First-principles data

Crystal; Symmetry; experimental value; Functional; Result
Mg2BiI; P-3m1; -; HSE06; theoretical least direct gap 1.38 eV
CsLiMoO4; F-43m; -; r²SCAN+rVV10; energy of formation -2.33 eV per atom
TlSr2BiS4; Cmmm; -; r²SCAN+rVV10; mean electron mass 0.20 electron masses
ordered ZnI1.5Cl0.5; C2; -; r²SCAN+rVV10; volume 33.9 Å³ per atom
rock-salt HfN; Fm-3m; superconducting temperature = 6.2 K; isotropic Eliashberg theory in r²SCAN; superconducting temperature by isotropic Eliashberg theory in r2SCAN 13.1 K
rock-salt AgBr; -; refractive index = 2.2 (infrared); r²SCAN, of the electrons alone, at long wavelengths; "birefringence 0.000; refractive index 2.307"
Rb2SiTe3; P-1; -; r²SCAN+rVV10; "density 4.02 g/cm³; cohesive energy 3.12 eV/atom"
LiSCN; Pnma; -; r²SCAN+rVV10; "density 1.85 g/cm³; energy above competing phases 118 meV/atom; cohesive energy 4.76 eV/atom"